DFT results

Formula	Symmetry	Case	Theory	Remark	Result
amorphous In-Ga-Zn-O (In:Ga:Zn = 3:1:2)	-	O atom (bonded to 1 In and 2 Zn at 1.90 to 2.16 Å), pristine, quenched model 4	HSE06 on r2SCAN geometries	such values missed their lab check; a learned potential made the glass	¹⁷O quadrupole coupling C_Q (eQV_zz/h) 3.18 MHz
amorphous InGaZnO4 of low density (5.53 g/cm³)	-	Ga atom (bonded to 4 O; 3.93 Å from the defect) at interstitial H (charge +1; as a hydroxyl; nearest metals Zn at 2.4 Å, Ga at 2.6 Å, Ga at 2.6 Å, In at 3.1 Å and Zn at 3.2 Å)	r²SCAN	not checked against measurements; a learned potential made the glass; without the cell's charged background, about 0.2 eV higher per unit of positive charge; with the core hole its sign may differ	initial-state chemical shift of the Ga 1s binding energy from its mean in the defect-free film 0.06 eV; initial-state Ga 1s core-level binding energy shift relative to the same atom in the defect-free structure 0.01 eV
SiH2CH3* dissociation into CH3* and SiH2* on the Co/Si-terminated CoSi(100) surface	-	-	optB88-vdW//rev-vdW-DF2	not checked against measurements	ΔE of reaction with adsorbates at infinite separation 0.29 eV
adsorbate-free Si(100) with buckled Si-Si dimers in a p(2×2) arrangement	-	C atom (bonded to O and Co, and to Si of the surface) of intact adsorbed Co(CO)3(NO), surface coverage 0.85 nm⁻²	r2SCAN ΔSCF on r2SCAN+rVV10 geometries	not checked against measurements	initial-state part of the C 1s shift (relative to C bonded to O and Co in gaseous Co(CO)3(NO)) 0.05 eV
chlorinated m-HfO2(-111) with 9.2 Cl/nm²	-	reaction Hf(NMe3)* + NMe3(g) → Hf(NMe3)2* at a top Hf atom (originally bonded to 4 O and 3 Cl), surface area of 1.31 nm² per cell	HSE06-D3(BJ)//r2SCAN+rVV10	not checked against measurements; a state may be metastable; includes the strain of a crowded layer; may include a rearrangement of the surface	energy change on ligand uptake -0.58 eV
Ti(OH)4(H2O)2 + C3H6O3 = Ti(C3H4O3)(OH)2(H2O)2 + 2 H2O (aqueous)	-	ligand, in any protonation state: L-lactate	ωB97M-V/C-PCM//B3LYP-D4 with no outer waters	not checked against measurements, and ωB97M-V/SMD's mean absolute error on binding constants is 8.1 log units	decimal logarithm of the equilibrium constant K at 25 °C 7.9
the gas-phase dissociation BEt2⁺ → BEt⁺ (rearranged) + C2H5	-	-	ωB97M-V//ωB97X-D3(BJ)	not checked against measurements	dissociation energy at 0 K 5.77 eV
wurtzite AlN	P63mc	Y on Al's site next to a vacancy of Al, in its lowest form at each charge	r²SCAN	not checked against measurements	relaxation volume in charge state -1 with the Fermi level at the valence band maximum 14.4 Å³; trace of the relaxation volume tensor for q = -1, EF at the CBM 7.6 Å³; slope of defect formation energy vs. (001) biaxial tensile strain, charge state -1, Fermi level at VBM -571 meV/%; dE_f/dε for uniaxial stress ∥ [100] (ε > 0 in tension, q = -1, EF = E_VBM, min. over orientations) -216 meV/%; max. dE_f/dε over orientations (uniaxial stress ∥ [100], tensile ε > 0, q = -1, EF = E_VBM) -180 meV/%
amorphous Ga-Zn oxide (Ga:Zn = 5:1)	-	O atom (bonded to 3 Ga; 3.67 Å from the defect) at interstitial H (charge +1; as a hydroxyl; nearest metals Ga at 2.4 Å, Ga at 2.6 Å, Ga at 2.6 Å, Ga at 2.8 Å and Ga at 3.4 Å)	LAK on r2SCAN geometries	such values missed their lab check; a learned potential made the glass; includes a lasting rearrangement of the glass	¹⁷O quadrupole coupling C_Q (eQV_zz/h) 5.21 MHz
alpha-Al2O3	R-3c	interstitial Cu, charge 0, spin 1/2, about C1 symmetry, nucleus: O with 3 Al at 1.80 to 1.89 Å and 1 Cu at 2.03 Å, 2.45 Å from the atom with the most spin	r2SCAN on HSE06 geometries	this charge is never the stable one	local spin population from Voronoi analysis 0.125 electrons
Hf0.5Zr0.5O2:Ga (Pca2₁, 6.25% cation-site substitution, 1.56% of O sites vacant for charge balance)	-	(001)-oriented film, ε = +2% (biaxial), one Hf15Zr15Ga2O63 special quasirandom structure, monodomain, x1 along the long cell axis, x3 along P referenced to fluorite	r2SCAN+rVV10	not checked against measurements	elastic stiffness constant C11 230 GPa; elastic stiffness constant C22 358 GPa; elastic stiffness constant C33 361 GPa; elastic stiffness constant C23 116 GPa; elastic stiffness constant C13 74 GPa; elastic stiffness constant C12 69 GPa
β-gallium(III) oxide	C2/m, No. 12	Ge substituting for Ga (Ge_{Ga}), charge +1, on the Ga site with 4 O at 1.84 to 1.87 Å, atom: O with 1 Ge at 1.77 Å and 2 Ga at 1.88 to 2.02 Å, 1.8 Å from the defect	r²SCAN	-	net Bader charge on O in the ground state -1.29 e; change in O Bader charge relative to the perfect crystal 0.01 e
Ir(CO) adsorbed at the (011) face of IrSi with Si termination (axis convention b < a < c)	-	-	r2SCAN+rVV10//rev-vdW-DF2	the same calculation in rev-vdW-DF2 missed its lab check	formation energy taking Ir(s), CH4(g), H2O(g) and H2(g) as the reference states 1.66 eV
rhombohedral aluminium fluoride	-	Ni substituting for Al (Ni_{Al})	HSE06	a further charge may be stable; this method missed its lab check	highest stable charge state 1 e; lowest stable charge state -1 e
a 5-layer stack of WSe2 in AbA CaC AcA CbC BcB stacking	-	sites lettered from the bottom, anions in capitals	LDA	not checked against measurements	interlayer distance between the facing atomic planes of layers 1 and 2 from the bottom 3.084 Å; interlayer distance between the facing atomic planes of layers 2 and 3 from the bottom 3.074 Å; interlayer distance between the facing atomic planes of layers 3 and 4 from the bottom 3.091 Å; interlayer distance between the facing atomic planes of layers 4 and 5 from the bottom 3.065 Å
gas-phase reaction TiEtCl3 → TiEtCl2 + Cl	-	-	a collision-limit estimate on CCSD(T)//PBE0-D3(BJ)	not checked against measurements	log10 of an upper bound on the high-pressure rate constant in s⁻¹ at 200 °C -28.6; log10 of an upper bound on the high-pressure rate constant in s⁻¹ at 300 °C -20.6; log10 of an upper bound on the high-pressure rate constant in s⁻¹ at 400 °C -15.0
β-Si3N4(0001) with mixed OH/NH termination (6.0 and 6.0 groups per nm², respectively)	-	reaction Mo(cht)(CO)3 → Mo(cht)(CO)2* + CO (Mo(cht)(CO)3 = tricarbonyl(cycloheptatriene)molybdenum), A = 1.50 nm² per cell	r2SCAN+rVV10	not checked against measurements; the slab has a lower form	ΔEr for forming the adsorbed products from the non-interacting reactants 0.39 eV; reaction energy between isolated reactants and isolated products 0.57 eV; product desorption energy 0.19 eV
indium arsenide	F-43m, No. 216	(111) coherent twin boundary, rotation twin, stretched 3% perpendicular to the twin plane, work against the corresponding constant stress counted	LDA on r2SCAN geometries	not checked against measurements	planar fault energy 14.9 mJ/m²
face-centered cubic iridium	-	substitutional Nb (Nb_{Ir})	RPBE	the same calculation in PBEsol missed its lab check	diagonal component of the isotropic elastic dipole tensor, P11 = P22 = P33 (positive for lattice expansion) 5.7 eV
reaction TiClBr(g) → TiCl(g) + Br(g)	-	-	ωB97M-V//ωB97X-D3(BJ)	not checked against measurements	bond dissociation energy at 0 K 4.29 eV
the gas-phase dissociative ionization e⁻ + AlFBr → AlBr + F⁺ + 2 e⁻	-	-	ωB97M-V//ωB97X-D3(BJ)	not checked against measurements	0 K thermochemical threshold energy 21.89 eV
monolayer h-BN	-	etch step ClF3(g) → ClF2 (near the surface, with no covalent bond to it) + F (on 1 B), where the ClF2 is held as an anion (ClF3 breaking its Cl-F bond), simulation cell of 1.35 nm²	r2SCAN+rVV10	not checked against measurements; a spin crossing wasn't calculated	reaction barrier measured from the adsorbed initial state 0.74 eV; relative TS energy (separated reactants = 0) 0.32 eV; reverse activation energy 0.42 eV; overall activation energy (maximum energy increase from any state to any subsequent state) 0.74 eV
an isolated pair of neutral Cd and Ta atoms	-	lowest electronic state found, spin-unrestricted	scalar-relativistic r2SCAN	-	expectation value of the total spin-squared operator S² at r = 0.4 Å 1.78; expectation value of the total spin-squared operator S² at r = 0.45 Å 3.76; expectation value of the total spin-squared operator S² at r = 0.5 Å 3.76; expectation value of the total spin-squared operator S² at r = 0.6 Å 8.76; expectation value of the total spin-squared operator S² at r = 0.7 Å 3.77; expectation value of the total spin-squared operator S² at r = 0.8 Å 3.77
niobium arsenide	I41md, No. 109	free-standing wire, 1.25 nm across and running along [100],, 24 atoms/cell, cell formula Nb12As12	RPBE on rescaled r2SCAN geometries	not checked against measurements; partly reconstructed from the ideal cut	formation energy per atom relative to the parent bulk crystal at 0 K 0.478 eV per atom; (E − E_bulk)/A at 0 K (A the nominal surface area) 1.33 J/m²